Simulation summary

formula	symmetry	case	theory	remark	energy of formation [eV per atom]
Cs3SF	Pm-3m	-	PBEsol	-	-1.62
MnCo2Ni9	I4/mmm	I4/mmm order with 56% unlike pairs	PBEsol	-	-0.01
Ta3MoC4	I4/mmm, tetragonal	-	RPA@r²SCAN	-	-0.52
Sb2Al3PAs4	Imm2, orthorhombic	-	LAK	doubtful: it includes the strain energy of another functional's geometry	-0.08
ordered GeAs0.5P0.5	Amm2, orthorhombic	-	PET-MAD-S 1.6 (machine-learned potential)	-	0.10
NbAg7	Fm-3m, cubic	-	SCAN	doubtful: it includes the strain energy of another functional's geometry	0.34
C12H4N2Se2	P-1, triclinic	-	r²SCAN+D3(BJ)	-	0.27
Ir3Au	I4/mmm, tetragonal	-	r2SCAN	-	0.34
orthorhombic perovskite zinc metagermanate	-	-	PBEsol	-	-1.60
TiTaCr4	F-43m, cubic	-	RPA@r²SCAN	-	-0.13
Ti3VCr2N2	P-3m1, trigonal	-	PBEsol	-	-0.76
SrSiS3	Pm-3m, cubic	-	r2SCAN	-	-1.03
Mn6Cu2In	Immm	-	SOGGA11	not the ground state; doubtful	0.19
Mg5Ag6Al	Immm, orthorhombic	-	MS0	doubtful: it includes the strain energy of another functional's geometry	-0.32
ordered Hf0.75Zr0.25S2	Pmmm, orthorhombic	-	PBEsol	-	-1.31
Fe2Mn	Immm, orthorhombic	-	r2SCAN	not the ground state; doubtful	0.14
Ti2MoNi	Fm-3m, cubic	-	LDA	doubtful: it includes the strain energy of another functional's geometry	-0.29
AsAuF6	Fm-3m, cubic	-	PBEsol	-	-1.57
Rb2TiClBr5	I4mm	-	HSE06	-	-1.73
Hf4CN2	P1, triclinic	P1 order with 75% unlike pairs	HSE06	doubtful: it includes the strain energy of another functional's geometry	-1.33
ordered PbSe0.4S0.4Te0.2	Immm, orthorhombic	-	PET-OMat-S (machine-learned potential)	-	-0.50
C4H6Se	C2/c, monoclinic	-	LAK	doubtful: it includes the strain energy of another functional's geometry	0.01
AuSn2Te3	Immm, orthorhombic	-	PET-OMat-S (machine-learned potential)	-	-0.17
In6P4AsSb	P3m1, trigonal	-	HSE06	doubtful: it includes the strain energy of another functional's geometry	-0.28